r²SCAN gives ZnBe2Si3N6 (C2) a density of 3.89 g/cm³, an energy above competing phases of 34 meV/atom and a cohesive energy of 5.54 eV/atom.
r²SCAN predicts that RhSF (#12) has a density of 5.28 g/cm³, an energy above competing phases of 43 meV/atom and a cohesive energy of 4.26 eV/atom.